Ti3B4 (Immm, no. 71) | r2SCAN | volumetric mass density: 4.56 g/cm3 | formation energy with respect to competing phases: -3 meV per atom | DOS at E_F: 0.30 per eV per atom [lab value: density = 4.56 g/cm³ (orthorhombic, theoretical density)]
Sr3Al2O6 (I4/mmm, no. 139) | r2SCAN | volumetric mass density: 4.84 g/cm3 | formation energy with respect to competing phases: 44 meV per atom | energy of cohesion: 5.86 eV atom⁻¹
Cu3Ir4O12 (Im-3, no. 204) | r2SCAN | volumetric mass density: 9.55 g/cm3 | formation energy with respect to competing phases: 72 meV per atom | energy of cohesion: 4.70 eV atom⁻¹ | DOS at E_F: 0.69 per eV per atom
AgMgInS3 (Cm, no. 8) | r2SCAN+rVV10 | volumetric mass density: 4.02 g/cm3 | formation energy with respect to competing phases: 34 meV per atom | energy of cohesion: 3.71 eV atom⁻¹
CuHgSeCl (Pbam, no. 55) | r2SCAN+rVV10 | volumetric mass density: 6.72 g/cm3 | formation energy with respect to competing phases: 9 meV per atom | energy of cohesion: 2.68 eV atom⁻¹ [lab value: CuHgSeCl (orthorhombic): density = 6.71 g/cm³]
LiY2Si2 (P4/mbm, no. 127) | r2SCAN | volumetric mass density: 3.71 g/cm3 | formation energy with respect to competing phases: 53 meV per atom | energy of cohesion: 4.54 eV atom⁻¹ | DOS at E_F: 0.53 per eV per atom
LiMnVF6 (P321, no. 150) | r2SCAN+U | volumetric mass density: 3.61 g/cm3 | formation energy with respect to competing phases: 10 meV per atom [lab value: density = 3.705 g/cm³ (trigonal, LiMnGaF6 type, X-ray density)]
ordered Ti2Ga2.5Al0.5 (P4/m, no. 83) | r2SCAN | volumetric mass density: 6.10 g/cm3 | formation energy with respect to competing phases: 7 meV per atom | energy of cohesion: 4.14 eV atom⁻¹ | DOS at E_F: 0.55 per eV per atom